Computed values

TiCo in Pm-3m was studied in GGA-PBEsol (remark: not the ground state), where its atomic volume equals 12.7 Å³/atom.

Au4In in P-6m2 was studied in r2SCAN+rVV10, where its atomic volume equals 18.3 Å³/atom.

GaAl4PAs4 in R3m (-2% (0001) biaxial strain) was studied in GFN1-xTB (tight binding), where its atomic volume equals 21.4 Å³/atom.

CdHgSSe in R3m was studied in PET-OMat-S (machine-learned potential), where its atomic volume equals 28.4 Å³/atom.